First-principles data

We ran MACE-MPA-0 (machine-learned potential) on Zn8Se2Te3S3 (Pm, monoclinic) and found that its mean atomic volume is 24.6 Å^3/atom.